We ran PBEsol on the (100) surface of Ti2W3 (C2/m) (12.9 Å film) and found that its workfunction is 4.40 eV. We ran LDA on a neutral V_Ge center (site 3 of 7) in Ge7S2SeTe4 (Cm, no. 8) (supercell size: 42 atoms, reference: pure elements) (remark: doubtful: it includes the strain energy of another functional's geometry) and found that its formation energy E_f is 1.07 eV. When the (110) surface of Fe3Si (Fm-3m) (4.0 Å film) is calculated with PBE, the mean nearest-neighbour (NN) spacing is 2.403 Å, the distance between the top and bottom atomic planes of the slab is 2.335 Å and the minimum interatomic distance is 2.395 Å. When a (010)-oriented TiNbSiGe surface (Cm, no. 8) (5.4 Å thick film) is calculated with PBE, the workfunction is 4.19 eV. We ran PBE on a (10-11)-oriented NbFe6Ge6 surface (P6/mmm, no. 191) (3.8 Å thick film) and found that its mean nearest-neighbour (NN) spacing is 2.407 Å, its distance between the top and bottom atomic planes of the slab is 4.415 Å and its minimum interatomic distance is 2.356 Å. When a Ni_Si center (next to 3 Cr, 5 Ge and 2 W) in WCrGe2Si2 (Amm2, no. 38) (1 of 12 replaced) is calculated with PBE, the cell parameter a is 4.555 Å, the lattice parameter b is 4.561 Å, the cell parameter along the c axis is 8.007 Å, the average bond length at the dopant site (10 nearest neighbors) is 2.614 Å and the per-atom volume change ΔV/V0 is 0.005 %. We ran r2SCAN on a (010)-oriented ThWB4 surface (Cmmm, no. 65) (9.6 Å thick film) and found that its surface formation energy is 2.33 J/m^2. We ran WC on an Au_Cu center in CoCuO4 (Cmmm, no. 65) (1 of 4 replaced) and found that its density of states within about 0.4 eV of the Fermi energy is 0.681 states/eV per atom, its spin polarisation of the electronic states near the Fermi level is -24.54 %, its total spin magnetic moment of the cell is 7.499 Bohr magnetons and its maximum spin magnetic moment on a single atom is 0.892 Bohr magnetons.